{"formula": "AlN:Mg,Hf (16.7 and 16.7 cat%, respectively), layered hexagonal structure with the layers fixed flat", "case": "Al32Mg8Hf8N48 SQS supercell, one configuration, coherent with wurtzite (0001) at +2% biaxial strain", "xc": "HSE06 on r²SCAN+rVV10 geometries", "remark": "not checked against measurements", "highest occupied eigenvalue with the wurtzite film's set to zero (anion alignment) [eV]": 0.68, "CBM relative to the wurtzite film's CBM (anion-aligned) [eV]": -0.63}